Simulation summary

## Eu7H12Br2 in P-6
DFT (r2SCAN) results
magnetic moment per atom: 2.3 μ_B/atom

## Co₃Bi₂Se₂ in C2/m, #12
r2SCAN+rVV10 results
magnetic moment per atom: 0.0 μ_B/atom

## V₂NiAu in P4/mmm, #123
DFT (r2SCAN) results
magnetic moment per atom: 0.0 μ_B/atom

## FrAmTe₂ in R3̄m, #166
r2SCAN+rVV10 results
magnetic moment per atom: 1.5 μ_B/atom

## HfTiAg₂ in P4mm, #99
DFT (r2SCAN) results
magnetic moment per atom: 0.0 μ_B/atom

## Y₂VRu₅Si₂ in P4/mbm, #127
DFT (r2SCAN) results
magnetic moment per atom: 0.0 μ_B/atom

## Fe4P6ON12 in I-43m
DFT (r2SCAN) results
magnetic moment per atom: 0.0 μ_B/atom

## SrCuZn₂F₈ in Cmmm, #65
r2SCAN+U results
magnetic moment per atom: 0.1 μ_B/atom